Calculated properties

According to optPBE-vdW, orthorhombic Sr₂Pd (Pnma) has a density of states N(E) averaged over approximately EF ± 0.4 eV of 0.541 states/eV per atom.
At the DFT-PBEsol level, In at the Sn position (In_Sn) in orthorhombic Ni₂SnAs (Pmmn) (1 in 8) shows a density of states N(E) averaged over approximately EF ± 0.4 eV of 0.519 states/eV per atom.
According to DFT-PBEsol, Co substituting for Si in Ti5Si3 (P63/mcm) (1 in 12) has a density of states N(E) averaged over approximately EF ± 0.4 eV of 0.797 states/eV per atom.
At the DFT-r2SCAN level, tetragonal Sc₄Pd₄SnPb (P4/m) shows a density of states N(E) averaged over approximately EF ± 0.4 eV of 0.481 states/eV per atom and a ΔH_mix relative to Sc₂Pd₂Sn (P4/mbm) and Sc₂Pd₂Pb (P4/mbm) of -0.905 meV atom⁻¹.